{"compound": "ordered Mg₀.₅Zn₀.₅Sn₂O₅", "space_group": "No. 38", "system": "In_Sn center (site 1 of 2), 1/12 substitution", "method": "GGA-PBE", "remark": "doubtful", "energy of substitution [eV]": 1.88}
{"compound": "GaAuMg", "space_group": "No. 157", "system": "Cu_Au center (next to 6 Ga and 3 Mg), 1/9 substitution", "method": "LDA", "remark": "doubtful: it includes the strain energy of another functional's geometry", "energy of substitution [eV]": 0.63}
{"compound": "GeS", "system": "As_S center in a sheet, 1/16 substitution", "method": "GGA-PBEsol", "remark": "doubtful: it includes the strain energy of another functional's geometry", "energy of substitution [eV]": 1.33}
{"compound": "WNbSSe₃", "space_group": "No. 156", "system": "Ta_W center, 1/4 substitution", "method": "vdW-DF-C09", "remark": "doubtful: it includes the strain energy of another functional's geometry", "energy of substitution [eV]": -0.83}
{"compound": "CaCuO2", "space_group": "P4/mmm", "system": "Y substituting for Ca, 1 in 8", "method": "GGA-PBE", "energy of substitution [eV]": -2.22}
{"compound": "ZrHf₂CN₂", "space_group": "No. 139", "system": "Ti_Zr center, 1/5 substitution", "method": "LDA", "remark": "doubtful: it includes the strain energy of another functional's geometry", "energy of substitution [eV]": 0.03}
{"compound": "wurtzite CdS", "space_group": "No. 186", "system": "Au_Cd center, 1/18 substitution", "method": "r2SCAN+rVV10", "remark": "doubtful: it includes the strain energy of another functional's geometry", "energy of substitution [eV]": 2.89}
{"compound": "Ga₂YN₃", "space_group": "No. 156", "system": "Mn_Ga center (site 2 of 2), 1/8 substitution", "method": "WC", "remark": "doubtful: it includes the strain energy of another functional's geometry", "energy of substitution [eV]": 1.16}
{"compound": "Ti₃VSi₄", "space_group": "No. 47", "system": "Ta_Ti center (site 3 of 3), 1/12 substitution", "method": "GGA-PBE", "remark": "doubtful: it includes the strain energy of another functional's geometry", "energy of substitution [eV]": 0.62}
{"compound": "AlBAs₂", "space_group": "No. 160", "system": "Ge_B center, 1/7 substitution", "method": "PBE+D3", "energy of substitution [eV]": -0.49}
{"compound": "SnTaSe₄", "space_group": "No. 10", "system": "Bi_Sn center, 1/4 substitution", "method": "PET-OMat-S (machine-learned potential)", "remark": "doubtful: it includes the strain energy of another functional's geometry", "energy of substitution [eV]": 0.30}
{"compound": "Pb₂TiS₆", "space_group": "No. 164", "system": "In_Pb center, 1/8 substitution", "method": "PBE+D3(BJ)", "energy of substitution [eV]": -0.76}
{"compound": "Se", "space_group": "No. 152", "system": "S_Se center, 1/27 substitution", "method": "PBE+D3", "remark": "doubtful: it includes the strain energy of another functional's geometry", "energy of substitution [eV]": 0.08}
{"compound": "LiCl", "space_group": "No. 71", "system": "S_Cl center, (110)-oriented, in-plane biaxial strain of +1.5%, 1 of 27 sites doped", "method": "PBEsol+D3(BJ)", "energy of substitution [eV]": 3.26}
{"compound": "Ti₃CN₂", "space_group": "No. 164", "system": "Hf_Ti center (next to 6 N), 1/12 substitution", "method": "GGA-PBE", "energy of substitution [eV]": 0.01}
{"compound": "Ta₄HfC₅", "space_group": "No. 166", "system": "Zr_Hf center, 1/4 substitution", "method": "PET-OMAD-S (machine-learned potential)", "energy of substitution [eV]": 0.10}
{"compound": "3C-SiC", "space_group": "No. 216", "system": "Al_Si center, 1/16 substitution", "method": "PBE+D3(BJ)", "remark": "doubtful: it includes the strain energy of another functional's geometry", "energy of substitution [eV]": 1.84}
{"compound": "CuBiSeO", "space_group": "No. 129", "system": "Br_Se center, 1/8 substitution", "method": "MACE-MPA-0 (machine-learned potential)", "energy of substitution [eV]": -0.50}
{"compound": "alpha-AlTi₃C₂", "system": "vanadium atom occupying a Ti lattice site (3-fold site), 1/24 substitution", "method": "MACE-MPA-0 (machine-learned potential)", "energy of substitution [eV]": 0.51}
{"compound": "beta-MoGe₂", "space_group": "No. 139", "system": "Pb_Mo center, (001)-oriented, in-plane biaxial strain of +1%, 1 of 9 sites doped", "method": "SevenNet-l3i5 (machine-learned potential)", "energy of substitution [eV]": 4.14}
{"compound": "ordered RuGe₀.₇₅Si₀.₂₅", "space_group": "No. 146", "system": "Ga_Si center, 1/4 substitution", "method": "GGA-PBEsol", "energy of substitution [eV]": 0.70}
{"compound": "Al₂GaP₃", "space_group": "No. 1", "system": "Ge_Al center (site 2 of 4), 1/8 substitution", "method": "GGA-PBE", "energy of substitution [eV]": 1.80}
{"compound": "Rh₂LiSi₂", "space_group": "No. 127", "system": "In_Si center, 1/12 substitution", "method": "GGA-PBE", "energy of substitution [eV]": 1.11}
{"compound": "ordered Ge₀.₈₇₅Si₀.₁₂₅", "space_group": "No. 146", "system": "In_Si center, 1/4 substitution", "method": "GGA-PBEsol", "energy of substitution [eV]": -0.07}
{"compound": "AlGaScN₃", "space_group": "No. 107", "system": "Sn_Al center, (001)-oriented, in-plane biaxial strain of -2%, 1 of 5 sites doped", "method": "GGA-PBEsol", "energy of substitution [eV]": 4.22}
{"compound": "Ti3Si3N8", "space_group": "P-6", "system": "Ga substituting for Ti, 1 in 6", "method": "GGA-PBEsol", "energy of substitution [eV]": 3.60}
{"compound": "K", "space_group": "No. 229", "system": "Sr_K center, 1/32 substitution", "method": "rSCAN", "remark": "doubtful: it includes the strain energy of another functional's geometry", "energy of substitution [eV]": 0.40}
{"compound": "ordered GaTe₀.₂₅Se₀.₇₅", "space_group": "No. 156", "system": "S_Se center (site 2 of 3), 1/12 substitution", "method": "PET-OMAD-S+D3(BJ) (machine-learned potential)", "energy of substitution [eV]": -0.33}
{"compound": "chalcopyrite InCuS₂", "system": "Ag_Cu center, 1/8 substitution", "method": "GGA-PBEsol", "energy of substitution [eV]": 0.42}
{"compound": "TiCuAl4", "space_group": "Cmmm", "system": "Li substituting for Cu, 1 in 4", "method": "GGA-PBE", "remark": "doubtful: it includes the strain energy of another functional's geometry", "energy of substitution [eV]": 0.51}
{"compound": "Pd₂Si", "space_group": "No. 157", "system": "Bi_Si center (site 2 of 2), 1/9 substitution", "method": "MACE-MPA-0 (machine-learned potential)", "energy of substitution [eV]": 2.95}
{"compound": "ordered W₀.₅Mo₀.₅O₃", "space_group": "No. 103", "system": "N_O center (next to 1 W), 1/24 substitution", "method": "GGA-PBEsol", "energy of substitution [eV]": 4.78}